Simulation summary

PdNi8CuSn2 (P3m1)
functional: r²SCAN
N(E) within ~0.4 eV of EF: 1.116 states/eV per atom

monoclinic Sr2FeNbO6 (C2/m), +2.4% uniaxial strain along [010], other dimensions held
functional: SevenNet-0 (machine-learned potential)
remark: not the ground state
E_strained − E_unstrained: 5.135 meV atom⁻¹
stress along the uniaxial loading direction (positive for tension): 5.247 GPa